Calculated properties

According to RPBE, Si4 Ti1 V2 W1 (Pmm2, orthorhombic) (biaxially strained by -2.25% in the (100) plane) has an electronic DOS in a window of about ±0.2 eV centered on the Fermi energy of 0.487 states/eV per atom. According to PET-OMat-S (machine-learned potential), Ge1 Mg2 N4 Si1 (Pc, monoclinic) has a formation energy from the elements of -0.93 eV/atom. At the LDA+SOC level, Sn (Pm-3m) (remark: doubtful) shows an electronic DOS in a window of about ±0.2 eV centered on the Fermi energy of 0.525 states/eV per atom. According to DFT (PBEsol), TiGa3 (Pm-3m) (on the lattice of ScGa3) has a lowest zone-centre optic mode frequency (negative when imaginary) of 123.2 1/cm. At the DFT (PBEsol) level, Ga3 In3 N4 Sb2 (Cm, monoclinic) (+3% (100) biaxial strain, out-of-plane dimension fixed) shows a ⟨dNN⟩ of 2.151 angstrom, a distance from indium to the closest atom in its first coordination shell of 2.162 angstrom and a maximum distance from In to its first-shell neighbors of 2.255 angstrom. According to PBE+U, Fe1 Li2 Na4 O4 (P42/nmc, tetragonal) has an atomic volume of 12.2 A^3/atom. At the DFT-LDA level, NbWCo6 (P-6m2) (spins alternating (0001) planes) shows an electronic DOS in a window of about ±0.2 eV centered on the Fermi energy of 1.039 states/eV per atom and a largest local spin magnetic moment μ_spin of 0.001 μ_B. At the DFT (r2SCAN) level, Al1 As1 In1 P1 (Pmm2, orthorhombic) shows an a-axis length of 4.070 angstrom, a unit cell dimension b of 4.097 angstrom, a lattice constant c of 5.793 angstrom, a density ρ of 4.258 g/cc and a ⟨dNN⟩ of 2.455 angstrom.